Q: What does r2SCAN give for the [-111] symmetric tilt GB Σ13(431) of fcc-Rh (remark: not checked against measurements; the work of separation may be too high)?
A: The work of separation is 3.79 J/m².

Q: What does r2SCAN+rVV10 give for polar orthorhombic (Pca21) ZrO2 with Ce on 6.25% of the cation sites ((001) film at -3% biaxial strain, one quasi-random Zr30Ce2O64 cell) (remark: not checked against measurements)?
A: The mean static permittivity (at fixed strain) is 24.2, the static permittivity normal to the film (at fixed strain) is 27.9, the mean optical permittivity is 5.20, the static permittivity along the long axis a (at fixed strain) is 20.4, the static permittivity along b (at fixed strain) is 24.3 and the static permittivity along the polar axis c (at fixed strain) is 27.9.

Task: estimate the r2SCAN result for N on O's site in amorphous In-Ga-Zn oxide (In:Ga:Zn = 3:2:1) (mean over sites, Fermi level at the conduction band minimum, against ½N2 and ½O2) (remark: a learned potential made the glass; not checked against measurements, and a related check on crystals missed).
Answer: formation energy (charge +1) 5.40 eV and formation energy (charge -1) 4.02 eV

Q: What does r2SCAN with half a core hole give for an O atom (neighbours Ga at 1.82 Å (which has 4 O), Ga at 1.83 Å (4 O), Zn at 2.05 Å (5 O)) in a-InGaZnO (In:Ga:Zn = 5:1:3) (quenched, defect-free, sample ID 2, 1 eV broadening applied, energy calibrant: measured ZnO peak) (remark: such values missed their lab check; a learned potential made the glass)?
A: The onset of the O K-edge absorption (where the cross-section reaches 0.25 Mb) is 532.70 eV, the centroid of the O K-edge absorption (over 528 to 548 eV) is 539.10 eV and the peak energy of the O K-edge absorption (the only peak) is 537.0 eV.

Q: What does rev-vdW-DF2 on r2SCAN+rVV10 geometries give for Pd adatom on free-standing DV-graphene with 4 rim C atoms exchanged for O (remark: not checked against measurements)?
A: The barrier to pass through the sheet from where it lands is 2.20 eV.

Q: What does rev-vdW-DF2 give for Ru(Me-amd) adsorbed on Ru(10-15) (Me-amd: N,N'-dimethylacetamidinate)?
A: The net Bader charge on the adsorbate is -0.22 e, the work function change on adsorption (one adsorbate per 1.35 nm²) is -1.04 eV and the highest harmonic wavenumber of the adsorbate is 3065 cm-1.

Q: What does r2SCAN give for the H_i–O_i complex in monoclinic Ga2O3 (O site (3 × Ga, 1.84–1.94 Å), q = +1) (remark: such values missed their lab check, which had only other elements)?
A: The initial-state Ga 2p binding-energy shift from the perfect crystal (one atom 3.5 Å from the defect's centre) is 0.38 eV.

Task: estimate the HISS result for O-deficient site (V_O) with added N close to the a-HfO2/a-In3GaZn2O8 interface (z = 2.9 Å into amorphous In3GaZn2O8, with z = 0 at interface 1) (remark: one site in one model; includes a wider rearrangement of the stack; a lower structure may be missing; its depth differs with its charge; not checked against measurements).
Answer: binding energy (positive if bound) relative to a free N atom (Fermi level at the VBM of amorphous In3GaZn2O8) 4.68 eV